DFT results

Sr2AgBi in P4/mmm, tetragonal, relaxed from P4/mmm polymorph 1 by rSCAN -> DOS near EF (about ±0.2 eV) 0.496 states/eV per atom, mean magnitude of the group velocity on the Fermi surface 6.702 10⁵ m/s
Zn2Cd2S3Se in P4/mmm, tetragonal by r2SCAN meta-GGA -> DOS near EF (about ±0.2 eV) 0.123 states/eV per atom
UB2C in Pmma by r2SCAN meta-GGA -> DOS near EF (about ±0.2 eV) 1.057 states/eV per atom
D019 V3Sn, -0.5% isotropic strain within the (0001) plane by r2SCAN meta-GGA -> DOS near EF (about ±0.2 eV) 1.179 states/eV per atom, energy relative to the unstrained structure 0.775 meV atom⁻¹, average in-plane stress (σxx + σyy)/2 (tensile > 0) -1.396 GPa